Calculated properties

compound; case; method; remark; thermodynamic threshold energy at 0 K [eV]
gas-phase dissociative ionization e⁻ + AsH2(NMe2) → AsH(NMe2)⁺ + H + 2 e⁻; -; CCSD(T)//ωB97X-D3(BJ); not checked against measurements; 9.54
gas-phase dissociative electron attachment e⁻ + GaMe(nBu) → GaMe + nBu⁻; -; B2GP-PLYP-D3(BJ)//ωB97X-D3(BJ); not checked against measurements; 1.36
the gas-phase dissociative ionization e⁻ + RuCp(dmpd) → Ru(dmpd) + Cp⁺ + 2 e⁻; dmpd: 2,4-dimethylpentadienyl; ωB97M-V//ωB97X-D3(BJ); not checked against measurements; 13.66
gas-phase dissociative electron attachment e⁻ + PCl2(OiPr) → PCl2 + OiPr⁻; -; B2GP-PLYP-D3(BJ)//ωB97X-D3(BJ); not checked against measurements; 2.07
gas-phase ion-pair formation e⁻ + Me2S → CH3SCH2⁺ + H⁻ + e⁻; parent molecule: dimethyl sulfide; CCSD(T)//ωB97X-D3(BJ); not checked against measurements; 10.21
gas-phase dissociative electron attachment e⁻ + SnMe2F2 → SnMe2F⁻ + F; -; PBE0-D3(BJ)//ωB97X-D3(BJ); not checked against measurements; 3.03
gas-phase ion-pair dissociation e⁻ + CoI(CO)2 → Co(CO)2⁺ + I⁻ + e⁻; -; ωB97M-V//ωB97X-D3(BJ); not checked against measurements; 6.47
gas-phase ion-pair dissociation e⁻ + GeF2Br → GeFBr⁺ + F⁻ + e⁻; -; CCSD(T)//ωB97X-D3(BJ); not checked against measurements; 10.18
PbO + F⁻ channel of DEA to gaseous PbOF; -; PBE0-D3(BJ)//ωB97X-D3(BJ); not checked against measurements; -0.32
the gas-phase dissociative ionization e⁻ + ScCp2 → ScCp + Cp⁺ + 2 e⁻; -; ωB97M-V//ωB97X-D3(BJ); not checked against measurements; 12.88
dissociative electron capture by gaseous SiH2FI to give SiH2F⁻ and atomic iodine; -; B2GP-PLYP-D3(BJ)//ωB97X-D3(BJ); not checked against measurements; 1.92
gas-phase dissociative electron attachment e⁻ + GeMe3(iPr) → GeMe2(iPr)⁻ + CH3; -; B2GP-PLYP-D3(BJ)//ωB97X-D3(BJ); not checked against measurements; 2.13
gas-phase dissociative electron attachment e⁻ + BHMeCl → BHCl⁻ + CH3; -; PBE0-D3(BJ)//ωB97X-D3(BJ); not checked against measurements; 3.90
dissociative ionization of gaseous RuO2(OH) by electron impact to give RuO2 + OH⁺ + 2 e⁻; -; B2GP-PLYP-D3(BJ)//ωB97X-D3(BJ); not checked against measurements; 16.26
gas-phase dissociative ionization e⁻ + TaO(OMe)2 → TaO(OMe)⁺ + OCH3 + 2 e⁻; -; PBE0-D3(BJ)//ωB97X-D3(BJ); not checked against measurements; 12.10
gas-phase reaction e + CoBr → Br⁺ + Co + 2e; -; r²SCAN-D4//ωB97X-D3(BJ); "not checked against measurements; the double hybrid and the other functionals disagree; includes a large, rough spin-orbit shift"; 15.28
gas-phase dissociative ionization e⁻ + BiMe2 → BiMe + CH3⁺ + 2 e⁻; -; B2GP-PLYP-D3(BJ)//ωB97X-D3(BJ); not checked against measurements; 11.50
gas-phase ion-pair dissociation e⁻ + FeI2 → FeI⁺ + I⁻ + e⁻; -; CCSD(T)//ωB97X-D3(BJ); not checked against measurements; 8.09
gas-phase dissociative electron attachment e⁻ + W(SiMe3)F5 → WF5⁻ + SiMe3; -; B2GP-PLYP-D3(BJ)//ωB97X-D3(BJ); not checked against measurements; -0.21
gas-phase dissociative ionization e⁻ + TaF5(PMe3) → TaF5⁺ + PMe3 + 2 e⁻; -; B2GP-PLYP-D3(BJ)//ωB97X-D3(BJ); not checked against measurements; 14.78
electron-impact cracking of CrOF4 gas to CrF4⁺ + O + 2e⁻; -; r²SCAN-D4//ωB97X-D3(BJ); "not checked against measurements; the double hybrid and the other functionals disagree"; 14.06
HfH3 + H⁻ channel of DEA to gaseous HfH4; -; PBE0-D3(BJ)//ωB97X-D3(BJ); not checked against measurements; 2.65
dissociative ionization of gaseous NbOBr into NbBr + O⁺ + 2 e⁻ by electron impact; -; ωB97M-V//ωB97X-D3(BJ); not checked against measurements; 21.21
gas-phase dissociative ionization e⁻ + ZrCl4(NMe3) → ZrCl3(NMe3) + Cl⁺ + 2 e⁻; -; PBE0-D3(BJ)//ωB97X-D3(BJ); not checked against measurements; 17.60